gaseous MnH(CO)5, name: pentacarbonylhydridomanganese / PBE0-D3(BJ)//ωB97X-D3(BJ) (remark: not checked against measurements; the double hybrid and the other functionals disagree) / vertical ionisation energy (VIE) 8.87 eV / IE_ad 8.52 eV
aqueous oxidation of the Si-Si bond of Si(SiH3)2(OH)-SiH3 (a cluster model of silicon) by peracetic acid with HF, 3 extra waters included explicitly, relative to the preassociated etchant at 1 M, multistep oxidation path / ωB97M-V/C-PCM//B3LYP-D4 (remark: this method missed its lab check) / complexation free energy at 25 °C (reactant complex minus separated reactants) 19.0 kJ mol⁻¹ / G_rel of the Si–O bond-forming, H-transfer transition state TS1 (25 °C, zero at separated reactants) 101.6 kJ mol⁻¹ / ΔG of the adduct intermediate with respect to the separate reactants at 25 °C 84.2 kJ mol⁻¹ / ΔG‡ of TS2 measured from the separated reactants at 25 °C (Si–O formation with Si–Si and O–O scission) 91.9 kJ mol⁻¹ / G(product complex) − G(separated reactants) at 25 °C -504.6 kJ mol⁻¹
amorphous In-Zn mixed oxide with a molar In-to-Zn ratio of 1:1, In atom (bonded to 5 O; 2.51 Å from the defect) at an O vacancy holding one H (charge +1; as H on metal; the missing O was bonded to 3 In and 1 Zn; nearest metals In at 2.0 Å, In at 2.3 Å, In at 2.5 Å, Zn at 2.6 Å and Zn at 2.6 Å) / r2SCAN (remark: such values missed their lab check, which had only other elements; a learned potential made the glass) / quadrupole coupling constant C_Q of ¹¹⁵In 198 MHz / η (EFG) 0.74
cobalt monosilicide (CoSi) (P213), Hf dopant on a Si site (Hf_Si) / RPBE (remark: not checked against measurements) / formation energy relative to the most stable Hf site in the extreme Co-rich limit, where a native defect has zero formation energy 0.00 eV / formation energy relative to the most stable Hf site in the extreme Si-rich limit, where a native defect has zero formation energy 0.00 eV / E_f − E_f,min for Hf sites at mid-range chemical potentials 0.00 eV
gaseous SnMe4⁺, doublet, cation of: tetramethyltin / ωB97X-D3(BJ) / shortest distance from the central tin atom to a ligand carbon atom 2.104 Å / max. central atom-ligand distance d(Sn-C) 2.533 Å / smallest angle between two Sn–C bonds at the same Sn atom 96 ° / largest angle subtended at Sn by two C atoms 119 °
gas-phase reaction SiMe3(SiMe3) → SiMe3 + SiMe3 / PBE0-D3(BJ) / BDE at 298 K 318.0 kJ mol⁻¹ / entropy of reaction at 298 K and 1 bar 187 J/(mol K)
ilmenite-type PrScO3, stress-free / PBEsol (remark: not checked against measurements; the ilmenite-type cell's phonons weren't tested) / ΔE vs. perovskite 636.0 meV per formula unit
CHCHCHC* on Al/Ir-terminated IrAl(110) / RPBE//rev-vdW-DF2 (remark: the same calculation in rev-vdW-DF2 missed its lab check) / formation energy w.r.t. CH4(g) + H2(g) 6.03 eV
symmetric Σ17 (530)[001] tilt boundary in bcc Mo with Si atoms at the interface, taking the place of molybdenum atoms, 3.46 solute atoms per square nanometre / PBEsol + Landauer transport (remark: the same calculation in r2SCAN missed its lab check on pure metals' clean boundaries; may not be converged) / solute contribution to the specific grain boundary resistance -0.016 fΩ m² / area-normalized resistance 0.795 fΩ m² / 1 − T̄ (T̄ = mean electron transmission probability) 49.6 % / Landauer conductance per unit cross-sectional area 0.6241 ×10¹⁵ S/m²
cyclo[C(CHC)CCHCHCH] surface species on ruthenium (0001) / rev-vdW-DF2 (remark: this method missed its lab check) / formation energy w.r.t. CH4(g) + H2(g) 6.74 eV
Ga dangling bond (backed by three As) with Si in place of the Ga near the interface of Al2O3 on In0.5Ga0.5As(110), depth 0.8 Å in In0.5Ga0.5As, interface 2 = lower (110) In0.5Ga0.5As face meeting Al2O3 / HISS (remark: one site in one model; a hybrid's energy for a metal is a doubtful reference; not checked against measurements) / passivation reaction energy (negative if exothermic) exchanging atoms with Si and α-Ga (Fermi level at mid-gap of In0.5Ga0.5As) 1.42 eV
amorphous InGaZnO4 of low density (4.75 g/cm³), Zn atom (bonded to 4 O; 2.90 Å from the defect) at interstitial H (charge +1; as a hydroxyl; nearest metals Zn at 2.4 Å, In at 2.5 Å, Zn at 2.8 Å, Zn at 2.9 Å and Ga at 3.2 Å) / r2SCAN (remark: not checked against measurements; a learned potential made the glass; includes a lasting rearrangement of the glass; without the cell's charged background, about 0.2 eV higher per unit of positive charge; with the core hole its sign may differ) / initial-state zinc 1s core-electron binding energy minus its mean value in the film without defects -0.34 eV / initial-state Zn 1s core-level binding energy shift relative to the same atom in the defect-free structure -0.14 eV